DFT results

Formula  System  Theory  Shortest bond from the adsorbed In to the surface's Al [Å]  Shortest bond from the adsorbed In to the surface's As [Å]
clean AlAs(110)  reaction InCH3(g) → InCH3* (adsorption of a growth species), 1.36 nm² cell  r2SCAN+rVV10  2.73  3.11